When a C atom (in C10H18HfNO; bonded to 3 H and N; one of 2 alike) of the adsorbed product of the step O-Hf(C5H5)(NMe2)2* + iPrOH → O-Hf(C5H5)(NMe2)(OiPr)* + HNMe2 (earlier: HfCp(NMe2)3 binds at O-H and loses NMe2 as HNMe2) on α-cristobalite SiO2 (101) with silanol number αOH = 4.9 nm⁻² (single silanols) (at a coverage of 0.61/nm²) is calculated with HSE06 ΔSCF on r²SCAN+rVV10 geometries (remark: its lab check passed, but had no case like this; the product may have lower forms), the C 1s core-level binding energy (CLBE, from the surface's pre-adsorption vacuum level, aligned to one measured peak) is 290.89 eV.